Ba₃Sc₂F₁₂ (space group P4/mbm, tetragonal), at T = 300 K / r2SCAN / lattice thermal conductivity: 1.9 W/(m K) / isotopically pure lattice thermal conductivity: 1.9 W/(m K) / lattice thermal conductivity in 100 nm grains: 1.6 W/(m K) / lattice thermal diffusivity: 0.77 mm²/s / isochoric heat capacity: 2.45 MJ/(m³ K) / heat capacity weighted anharmonic linewidth percent of frequency: 4.2
sodium cuprate(III) (NaCuO₂) (space group C2/m, monoclinic), at T = 300 K / r2SCAN / lattice thermal conductivity: 19 W/(m K) / isotopically pure lattice thermal conductivity: 19 W/(m K) / lattice thermal conductivity in 100 nm grains: 14 W/(m K) / lattice thermal diffusivity: 6.6 mm²/s / isochoric heat capacity: 2.83 MJ/(m³ K) / heat capacity weighted anharmonic linewidth percent of frequency: 1.9